DFT results

- monoclinic Zn2Sn3O8 (C2/m, no. 12): r²SCAN Vzz(Zn) 1.93 ×10²¹ V/m², asymmetry parameter η of the Zn EFG tensor 0.61, magnitude of CQ(Zn) 5.71 MHz, maximum zinc nuclear quadrupole resonance (NQR) frequency 1.61 MHz
- cubic Ra2CmTaO6 (Fm-3m, no. 225): r²SCAN local magnetic moment on Cm 6.35 Bohr magnetons
- double perovskite Sr2NiIrO6 (P2_1/c, no. 14): r2SCAN+U modulus of rigidity (G) 62.0 GPa, Young modulus 164 GPa, Poisson's ratio 0.32, calculated density 7.12 g/cm^3, bulk modulus of elasticity 150 GPa, elastic anisotropy (universal index) 0.15
- tetragonal Ba2Zn4Ge3Bi (P-4m2, no. 115): r²SCAN Ba 5d partial density of states at the Fermi level per eV per Ba atom 0.11, Zn 3d partial density of states at the Fermi level per eV per Zn atom 0.007, Ge 4s partial density of states at the Fermi level per eV per Ge atom 0.019, Ge 4p partial density of states at the Fermi level per eV per Ge atom 0.34, Bi 6s partial density of states at the Fermi level per eV per Bi atom 0.034, Bi 6p partial density of states at the Fermi level per eV per Bi atom 0.27